Calculated properties

DLPNO-CCSD(T)/CBS//B3LYP-D4 plus ωB97M-V/SMD solvation run on solution-phase reaction Ta(O)(OH)2(OTa(O)(OH)2) + H2SO4 = Ta(O)(OH)2(OS(O)2(OH)) + Ta(O)(OH)3 (as written, in water), undissociated species, c = 1 mol/L, pure H2O as implicit solvent only (remark: checked against only a few measurements) finished: Gibbs energy of reaction at 25 °C = 8.6 kJ/mol
transition-state theory on ωB97M(2)//PBE0-D3(BJ) run on gas-phase reaction Hf(OEt)4 + NH3 → Hf(NH2)(OEt)3 + EtOH (remark: not checked against measurements; the saddle lies below the separated products; the barrier from the reactants' complex may be much higher) finished: log10 of the rate per molecule in s⁻¹ under 100 Pa of the co-reactant (200 °C) = -3.8, log10 of the rate per molecule in s⁻¹ under 100 Pa of the co-reactant (300 °C) = -2.9, log10 of the rate per molecule in s⁻¹ under 100 Pa of the co-reactant (400 °C) = -2.3
r2SCAN run on near-interface Al_In defect in a-Al2O3/In2O3(001) (bixbyite), distance to interface 1: 1.1 Å, bixbyite In2O3 side (remark: one site in one model; the same calculation in HSE06 missed its lab check) finished: transition level above valence band of bixbyite In2O3 (+1/0) = 0.20 eV
r²SCAN on r²SCAN+rVV10 geometries run on amorphous SiO2 with 4.1 OH per nm², W atom (in F3W; bonded to 3 F, and to 3 O of the surface) of the adsorbed product of the step O-H* + (O)2WF4* → (O)3WF3* + HF (earlier: WF6 binds at O-H and loses F as HF, then the grafted group loses F as HF to another O-H), coverage 0.69 per nm² (remark: one small patch, and a learned potential made the glass; the surface is metastable, as it has a lower form; the product may have lower forms; less sure, as electrons probably drifted into a level that the hole pulls down) finished: Bader charge of W (with the core hole, counting its charge) = 3.09 e, adsorbate's gain of Bader electrons with the core hole (which overstates the charge transfer) = 0.82
harmonic transition-state theory on r²SCAN+rVV10//rev-vdW-DF2 run on reaction Ru(cymene)(chd)* → Ru(cyclo[C(C(CH3)2)CHCHC(CH3)CHCH])(chd)* + H* on Ru(0001), chd: 1,3-cyclohexadiene, cymene: p-cymene (remark: the same calculation in rev-vdW-DF2 missed its lab check on barriers) finished: log10 of the forward rate constant in s⁻¹ (200 °C) = 11.4, log10 of the forward rate constant in s⁻¹ (300 °C) = 11.7, log10 of the forward rate constant in s⁻¹ (400 °C) = 11.9, log10 of the reaction probability per collision from the gas (300 °C) = 0.0
PBEsol on HSE06 geometries run on bixbyite In2O3 [Ia-3], C on O's site next to a vacancy of O, charge +1, spin 1/2, about C1 symmetry, nucleus: O with 4 In at 2.12 to 2.26 Å, 2.92 Å from the atom with the most spin (remark: this charge is never the stable one) finished: isotropic ¹⁷O hyperfine coupling a = -23.9 MHz, axial ¹⁷O hyperfine coupling b (A∥ = a + 2b) = -9.77 MHz, quadrupole coupling eQVzz/h of ¹⁷O = 1.76 MHz, net spin on the atom (in its Voronoi cell) = 0.059 electrons
HSE06 on r²SCAN+rVV10 geometries run on free-standing HfO2 slab (parent phase: polar orthorhombic Pca21, orientation: (001), cation layers: 6), polarization along c, per 26 Å² cell: 4 H2O on each side, 1 H⁺ removed from the positive side and added to the negative side (remark: not checked against measurements; some molecules are loosely bound and turn easily; sensitive to the arrangement of H; the k-mesh can miss a band edge) finished: electron affinity (from the bulk band edge, polarization's positive face) = 1.26 eV, electron affinity (from the bulk band edge, polarization's negative face) = 1.20 eV
r²SCAN+rVV10//rev-vdW-DF2 run on Cu(dmap)2 adsorbed on Al-terminated θ-CuAl2(001) precovered with 5.5 CH3 per nm², 1.83 nm² cell, dmap: 1-dimethylamino-2-propoxide (remark: the same calculation in rev-vdW-DF2 missed its lab check on clean surfaces; the surface itself rearranges; the layer rearranges into a higher form than its reference, and a lower one may exist) finished: adsorption energy (negative if bound) = -3.80 eV
r2SCAN run on non-crystalline InGaZnO4 formed by cooling at 270 kelvin per picosecond, O atom (bonded to 3 Ga at 1.83 to 2.08 Å), quenched sample no. 5, free of defects (remark: such values missed their lab check; a learned potential made the glass) finished: quadrupole coupling C_Q of ¹⁷O = 3.92 MHz, field-gradient asymmetry η = 0.75
CCSD(T)//ωB97X-D3(BJ) run on gas-phase dissociative ionization e⁻ + HfCl2(NMe2) → HfCl(NMe2) + Cl⁺ + 2 e⁻ (remark: not checked against measurements; the spin-orbit correction may lower a closed shell slightly too much) finished: thermochemical threshold energy at 0 K = 17.98 eV
PBEsol on r²SCAN geometries run on wolfram [No. 229], dissolved Ni (remark: the same calculation in r2SCAN missed its lab check on differences between solutes) finished: equilibrium activation energy of diffusion by vacancies, from its most stable site = 4.78 eV
r²SCAN ΔSCF on r²SCAN+rVV10 geometries run on amorphous Al2O3 with 7.2 OH groups/nm², O atom (in a molecule with no bond to the surface; bonded to Ru; one of 4 alike) of intact adsorbed RuO4, areal coverage of 0.90 per square nanometer (remark: not checked against measurements; one small patch, and a learned potential made the glass; the surface is metastable, as it has a lower form; less sure, as electrons probably drifted into a level that the hole pulls down; a charge-transfer final state, so the main line may lie higher) finished: core-level O 1s binding-energy shift (relative to O bonded to Ru in gaseous RuO4) = -2.51 eV, final-state (screening) part of the O 1s shift (relative to O bonded to Ru in gaseous RuO4) = -1.87 eV
HSE06 run on wurtzite GaN with Mg on 37.5% of the cation sites and W on 12.5% of the cation sites, stress-free, one quasi-random Ga24Mg18W6N48 cell, single domain (remark: not checked against measurements) finished: piezoelectric constant e33 = 1.43 C/m², piezoelectric constant e31 = -0.25 C/m², piezoelectric constant e15 = -0.19 C/m², piezoelectric constant e31,f of a clamped film = -0.89 C/m²
B2GP-PLYP-D3(BJ)//ωB97X-D3(BJ) run on the gas-phase dissociative electron attachment e⁻ + SiI(OMe) → SiI⁻ + OCH3 (remark: not checked against measurements) finished: thermochemical threshold energy at 0 K = 3.22 eV
LDA run on perovskite compound KTaO3, (001)-oriented film under +2% biaxial strain, Amm2 phase, pseudocubic axes with a ≤ b (remark: the same calculation in PBEsol on the r2SCAN+rVV10 structure missed its lab check) finished: optical permittivity along a = 5.14, optical permittivity along b = 5.14, optical permittivity along c = 5.34
BEEF-vdW on rescaled rev-vdW-DF2 geometries run on W-substituted Pd(100) (one host atom replaced in the top layer) (remark: the same calculation in rev-vdW-DF2 missed its lab check on pure metals) finished: substitution energy (W taken from solid W, Pd returned to solid Pd) = -0.13 eV, segregation energy (from the like site 3.9 Å deep, negative if this site is favored) = 1.08 eV
ωB97M-V//r²SCAN+rVV10 run on Si(111) with one H bonded to every outermost Si atom, etch step (*Si)3SiF + HCl(g) → (*Si)2SiClF + *SiH (HCl breaking the Si-Si back bond), periodic surface cell, 1.15 nm² in area (remark: r2SCAN+rVV10 missed its lab check on barriers) finished: activation barrier (from the adsorbed state) = 1.99 eV, transition-state energy (relative to the separated reactants) = 1.78 eV, reverse barrier = 2.06 eV
optB88-vdW//rev-vdW-DF2 run on CH3C(O)2CHC(CH3)O adsorbed on the Rh(211) surface (remark: the same calculation in rev-vdW-DF2 missed its lab check) finished: formation energy (against CH4(g), H2O(g) and H2(g)) = 4.38 eV
RPBE run on germanium [No. 227], ordered alloy with Si on 1 of 8 Ge sites, charge-neutral Ge7Si cell with P-43m symmetry, sheared on the (111) plane in the [11-2] direction, remaining stresses relaxed to zero (remark: not checked against measurements; earlier instabilities weren't tested) finished: ideal shear strength (first peak of the true stress) = 5.24 GPa, engineering shear strain at the peak stress = 24.5 %, change in the ideal shear strength from the pure host's = 6.2 %
PBE0-D3(BJ)//ωB97X-D3(BJ) run on gas-phase dissociation SiH2(tBu) → SiH(tBu) + H (remark: not checked against measurements) finished: bond dissociation energy at 0 K = 2.91 eV
PBEsol on rescaled r²SCAN geometries run on osmium [No. 194], free-standing 0.96 nm diameter [2-1-10] nanowire, 14 atoms per unit cell (remark: not checked against measurements) finished: excess energy over the bulk crystal (0 K) = 1.472 eV/atom, excess energy per nominal surface area (0 K) = 4.04 J/m²
HSE06 on r²SCAN+rVV10 geometries run on Ti-doped polar orthorhombic HfO2 (Pca2₁) with Ti on 6.25% of cation sites, (111) epitaxial film, biaxial strain of +2%, alloy modelled by one Hf30Ti2O64 SQS, spatially uniform switching where the spacer layers turn polar and the polar layers turn into spacers (remark: not checked against measurements; may be too low, as this method's own top may lie elsewhere) finished: switching barrier = 11.3 meV per formula unit
r²SCAN with semicore states run on amorphous In-Zn-O with In:Zn = 1:1, O atom (bonded to 3 In and 1 Zn at 1.98 to 2.28 Å), quenched sample no. 1, free of defects (remark: such values missed their lab check; a learned potential made the glass) finished: quadrupole coupling C_Q of ¹⁷O = 1.78 MHz
PBEsol + Boltzmann transport with a constant relaxation time run on ScRhSi2 [No. 62], structure optimized with r2SCAN, axes chosen so that c > a > b (remark: the same calculation in r2SCAN missed its lab check on Hall coefficients for a constant mean free path; may not be converged; so anisotropic that a polycrystal's value can lie far from the mean) finished: ordinary weak-field Hall coefficient at 295 K (negative if electron-like) (field along a) = -1.22 ×10⁻¹⁰ m³/C, ordinary weak-field Hall coefficient at 295 K (negative if electron-like) (field along b) = -1.55 ×10⁻¹⁰ m³/C, ordinary weak-field Hall coefficient at 295 K (negative if electron-like) (field along c) = 13.6 ×10⁻¹⁰ m³/C, ordinary weak-field Hall coefficient at 295 K (negative if electron-like) (averaged over directions) = 3.59 ×10⁻¹⁰ m³/C